Computed values

HSE06 hybrid DFT gives Cr_Nb⁰ in MnCrNb₂ (P4/mmm) (32-atom host supercell, chemical potentials taken from the elemental phases) (remark: doubtful: it includes the strain energy of another functional's geometry) a formation energy E_f of 2.06 eV. DFT (PBEsol) gives AuIrTi₄ (P4/mmm) a DOS within ~0.4 eV of EF of 0.616 states/eV per atom. r2SCAN meta-GGA gives Au_Cu (site 2 of 2) in SnCu₃ (I4/mmm) (substitution level 1/24) a DOS within ~0.4 eV of EF of 0.260 states/eV per atom. WC predicts that Pt2Sn3 (P63/mmc) has a DOS within ~0.4 eV of EF of 0.343 states/eV per atom. SevenNet-0 (machine-learned potential) predicts that the (010) ordered Sc₂S₂.₅Se₀.₅ surface (C2/m) (3.7 Å thin film) has a surface energy σ of 0.60 J m-2. r²SCAN+SOC gives Ga₄Cu₃La₂Ge (P4̄m2) a DOS within ~0.4 eV of EF of 0.377 states/eV per atom. HSE06 hybrid DFT predicts that the (010) LiCN surface (Pnma) (9.1 Å thin film) has a calculated energy band gap of 7.51 eV. r2SCAN meta-GGA predicts that Pb_Sn in SnMoNb₆ (Pm3̄) (substitution level 1/4) has a substitutional energy of 0.98 eV. SevenNet-0 (machine-learned potential) gives In₇GeN₆As₂ (P1) (near configuration) a defect–defect interaction energy (negative if attractive) of -0.236 eV. HSE06 hybrid DFT gives Lu_Pd in B2 CuPd (Pm3̄m) (substitution level 1/16) a DOS within ~0.4 eV of EF of 0.206 states/eV per atom. BEEF-vdW predicts that the (101̄0) AuPd₂RhSc₄ surface (R3̄m) (6.7 Å thin film) has a work function of 3.60 eV. DFT-LDA predicts that the (110) surface of Ca5S4Se (C2/m) (7.6 Å film) has a calculated energy band gap of 2.07 eV.